DFT results

With LDA, we obtain for Zr2N2Te (P6_3/mmc) (at p = 10 GPa) an electronic density of states near the Fermi level (within about 0.2 eV) of 0.098 states/eV per atom. Measurements on AgGaS2 (I-42d) find a band gap of 2.7 eV (chalcopyrite, 298 K). Calculations on chalcopyrite silver gallium sulfide with optB88-vdW yield a calculated E_g (direct) of 1.004 eV.